amorphous InGaZnO4, hydroxyl's O at interstitial H (charge +1) by LAK on r²SCAN geometries (remark: such values missed their lab check; a learned potential made the glass; some sites aren't minima in HSE06; some sites include a lasting rearrangement of the glass) => site-averaged magnitude of C_Q for ¹⁷O coordinated to 2 In and 1 Ga (6 sites) 5.45 MHz, site-averaged magnitude of C_Q for ¹⁷O coordinated to 2 In and 1 Zn (4 sites) 4.99 MHz, size of the quadrupole coupling C_Q of ¹⁷O (mean over the 3 sites where it's bonded to 3 In) 6.17 MHz, site-averaged magnitude of C_Q for ¹⁷O coordinated to 1 In and 1 Ga (8 sites) 5.63 MHz, size of the quadrupole coupling C_Q of ¹⁷O (mean over the 8 sites where it's bonded to 1 In, 1 Ga and 1 Zn) 5.64 MHz, site-averaged magnitude of C_Q for ¹⁷O coordinated to 1 In and 1 Zn (4 sites) 6.24 MHz
a 2-atom Ti cluster on Si(111), with one CH3 on each top Si atom, unreacted with the surface by HSE06+D3(BJ)//r²SCAN+rVV10 (remark: the same calculation in r2SCAN+rVV10 missed its lab check; may include a change of the surface itself; an atom lies within the surface; rests on an intact structure that is metastable against reacting with the surface; the flat form isn't level) => energy of the heaped or upright form less the flat-lying form 1.44 eV
In-Ga-Zn oxide (amorphous, 1:1:2 metal atomic ratio), O atom (bonded to 2 In and 1 Zn; 2.58 Å from the defect) at an O vacancy holding two H (charge 0; as two H on metals; the missing O was bonded to 2 In and 2 Zn; nearest metals Zn at 1.8 Å, In at 2.2 Å, In at 2.4 Å, Zn at 3.0 Å and Ga at 3.4 Å) by r²SCAN (remark: not checked against measurements; a learned potential made the glass; with the core hole its sign may differ) => ΔEB(O 1s, initial state) with respect to the pristine-film O average -0.80 eV, defect-induced initial-state shift in the O 1s binding energy of the same atom -0.18 eV
dehydrated a-SiO2 surface carrying free OH groups (1.4 per nm²) alongside strained, exposed Si atoms, O atom (in C2H3O2; bonded to C, and to Si of the surface) of reacted acetic acid (split into C2H3O2 (on Si) and H (on O)), coverage 0.69 per nm² by r²SCAN ΔSCF on r²SCAN+rVV10 geometries (remark: not checked against measurements; one small patch, and a learned potential made the glass; the surface is metastable, as it has a lower form; other products may be lower) => O 1s CLS vs. C-bonded O in gas-phase AcOH 0.98 eV, ΔBE_initial(O 1s) vs. O bonded to C in AcOH(g) 2.01 eV, screening contribution to the O 1s binding energy shift with respect to O bound to C in gaseous AcOH -1.03 eV